Computed values

Rh2CaP2 (I4/mmm) by PBEsol+SOC -> electronic density of states near the Fermi level (within about 0.4 eV) 0.530 states/eV per atom
Ta9As2Te16 (P1), dopants far apart by r2SCAN+D3(BJ) -> electronic density of states near the Fermi level (within about 0.4 eV) 0.397 states/eV per atom